* Y5Si3 in P6_3/mcm, substitutional gadolinium on the yttrium site (Gd_Y) (15-fold site), 1 in 20: r²SCAN substitution energy E_sub 0.17 eV